Simulation summary

bare TiN(100) versus amorphous SiO2 with 4.1 OH per nm², initial uptake of MoCl5 with no inhibitor, precursor at 10 Pa
functional: transition-state theory on r2SCAN+rVV10 (no better than guessing on published processes)
remark: this method missed its lab check on sticking probabilities; first steps on ideal surfaces, not a film's selectivity; one patch of a glass that a learned potential made; the slab has a lower form; this approach missed its lab check on selectivity; uptake on SiO2 may be too low; uptake on TiN(100) may be too high
log10 of the uptake rate on TiN(100) over that on SiO2 (250 °C): 1.0
log10 of the uptake rate on TiN(100) over that on SiO2 (400 °C): 1.8
log10 of the uptake rate on TiN(100) over that on SiO2 (550 °C): 2.2